Calculated properties

- zinc-blende InP in F-43m, Mn on In's site, charge -1, spin 5/2, about Td symmetry, nucleus: Mn with 4 P at 2.48 Å, part of the defect and with the most spin: DFT-HSE06 (remark: transition-metal guests' couplings missed their lab check; the orbital term is left out, and may be large) ⁵⁵Mn Fermi contact parameter -78.5 MHz, ⁵⁵Mn anisotropic hyperfine coupling b (A∥ = a + 2b) 0.00 MHz